{"compound": "trigonal C2NTa6", "space_group": "P312, trigonal", "system": "neutral C vacancy (site 2 of 2), 27 atoms per supercell, pure elements as reference", "method": "PBEsol", "defect formation energy [eV]": 2.48}
{"compound": "hexagonal MoSe4W", "space_group": "P-6m2, hexagonal", "system": "neutral Mo vacancy, +0.75% biaxial (0001) strain, 24-atom supercell, elemental reference states", "method": "PET-MAD-S 1.6+D3(BJ) (machine-learned potential)", "defect formation energy [eV]": 5.06}